Calculated properties

YBiO3 (space group R3c) by HSEsol -> net spin moment 0.00 μB/atom
Br1 Ge1 Si1 (space group P6$_{3}$/mmc, no. 194), temperature: 300, bands: hse06, carriers: electrons, doping: 19 by strained cells' stresses (r2SCAN+rVV10) -> longitudinal modulus used as AMSET input 65 GPa
stannite Cu2ZnSiTe4 (space group I-42m) by r2SCAN meta-GGA -> ρ 5.71 g cm⁻³, energy relative to competing phases 12 meV per atom, E$_{coh}$ per atom 3.11 eV per atom [expt.: density = 5.77 g/cm³ (stannite, 300 K, X-ray)]
Gd2YH3O3 (space group Imm2) by r2SCAN meta-GGA -> compression modulus 129 GPa
Ga1 O6 Sc3 (space group R$\bar{3}$, no. 148) by an optimally tuned hybrid (PBE-based, with a spin-orbit correction) -> calculated smallest vertical gap minus fundamental gap at the optimally tuned hybrid level 0.11 eV
Y2MoRu3 (space group R-3m), (11-23) surface by r2SCAN meta-GGA -> surface energy σ 1.99 J/m2
InAsSe (space group Pnma) by Boltzmann equation in r2SCAN+rVV10 -> off-diagonal fraction κ$_{OD}$/κ$_{L}$ at 300 K (BTE, r2SCAN) 1.00 %, max-to-min anisotropy ratio of the phonon thermal conductivity at 300 K from r²SCAN BTE calculations 11.63, worst-direction phonon thermal conductivity k$_{ph}$ at 300 K (Boltzmann transport, r2SCAN) 0.93 W/(m K), mean fractional phonon linewidth at T = 300 K from r²SCAN Boltzmann transport calculations 1.40 %, direction-averaged lattice contribution to the thermal conductivity at 300 K from Boltzmann transport theory at the r2SCAN level 5.32 W/(m K)
Bi8 F6 Si1 (space group P1, no. 1) by HSEsol -> V/N 24.5 Å^3/atom